DFT results

compound  case  theory  remark  result
polar Pca2₁ HfO2 containing Al on 6.25% of cation sites together with compensating O-site vacancies on 1.56% of O sites  (111) film, -2% epitaxial strain, one Hf30Al2O63 SQS supercell  r2SCAN+rVV10  the polar phase is strongly distorted  mass density ρ 10.222 g/cm^3; effective frequency of the polar phonons 274 cm^-1
[ScCl2(H2O)5]⁺ dissolved in water  pentagonal-bipyramidal environment, total spin 0  ωB97M-V/SMD//B3LYP-D4 with 12 explicit outer waters  -  total IAO charge of the explicit outer hydration shell 0.52 e